Simulation summary

Q: What does strained cells' levels (r²SCAN, without spin-orbit coupling) give for Sc₂O₃ (R3̄c)?
A: The valence-band deformation potential is 3.0 eV.

Q: What does r²SCAN give for the (112̄3) facet of ordered KTa₀.₇₅Nb₀.₂₅O₃ (R3̄m)?
A: The E_surf is 1.30 J/m2.